At the ωB97M-V/SMD//B3LYP-D4 level, the reaction of HF with Si(NH2)3–NHBH2 (model compound for SiBN) that cleaves the Si–N linkage in aqueous solution (microsolvated by 3 extra waters, 1 mol/L etchant, associative route) (remark: this method missed its lab check) shows a relative electronic energy of the pre-reactive complex (separated reactants set to zero) of -56.1 kJ mol⁻¹, an electronic energy of TS1 (Si–F bond formation) relative to the isolated reactants of -46.5 kJ mol⁻¹, an electronic energy change from the separated reactants to the first intermediate (adduct) of -114.2 kJ mol⁻¹, an electronic energy of the second transition state relative to the separated reactants (Si-O forms and 2 H transfers) of -40.8 kJ/mol, a relative electronic energy of the second intermediate (adduct, separated reactants set to zero) of -140.6 kJ mol⁻¹ and an electronic energy of the third transition state relative to the separated reactants (Si-N breaks and 2 H transfers) of -34.2 kJ/mol.